Crystal, Symmetry, Case, Method, Remark, Result
Nb2Mo3, P4/mmm, "(110) surface, 6.7 Å thick film", hybrid DFT (HSE06), -, electronic DOS in a window of about ±0.2 eV centered on the Fermi energy 0.883 states/eV per atom
PdZn5, -, "slab cut parallel to the (010) plane, thickness ≈ 12 Å", hybrid DFT (HSE06), -, calculated bandgap 0.00 eV
Ag3AuIn4O8, R-3m, -, DFT-PBEsol, doubtful, hole effective mass (harmonic mean over directions) 0.731 m_0
Y2PdGe, Amm2, "(010) surface, 11.6 Å thick film", r²SCAN+SOC, doubtful: it includes the strain energy of another functional's geometry, surface energy 1.45 J/m^2
BaPdSb2, Cmcm, -, DFT-PBEsol, -, formation energy per atom -0.84 eV atom⁻¹
TiTaNb2N4, P4mm, "neutral Nb-on-Ti antisite, 32-atom cell", DFT-PBEsol, -, electronic DOS in a window of about ±0.4 eV centered on the Fermi energy 0.426 states/eV per atom
SrAg2GeSi, I4mm, "(100) surface, 8.7 Å thick film", HISS, -, calculated bandgap 0.00 eV
CaPd2Zn2, I4/mmm, "neutral B interstitial, 30-atom cell, from the pure elements", PET-OMat-S (machine-learned potential), -, E_form 1.04 eV